DFT results

We ran PET-OMat-S+D3(BJ) (machine-learned potential) on luzonite-type Ga3InP4 (space group P-43m, cubic) and found that its min. optical phonon freq. at Γ (imag. as negative) is 71.46 cm-1, its lattice thermal conductivity at room temperature, averaged over x, y and z is 50.74 W/m-K and its orientation-averaged phonon thermal conductivity at room temperature for isotopically pure material is 53.11 W/m-K.

We ran r2SCAN meta-GGA on AuO2Rh (space group P6_3/mmc, hexagonal) and found that its mh* (harmonic average over directions) is 4.181 m₀.

We ran r2SCAN+D3(BJ)-ATM on ZrTiSi2O8 (space group C222) and found that its calculated min. direct gap is 2.701 eV.

When AsMg2P7 (space group P1, triclinic) (+2% biaxial strain in the (001) plane, other dimensions held) is calculated with DFT (PBEsol), the calculated min. direct gap is 0.571 eV.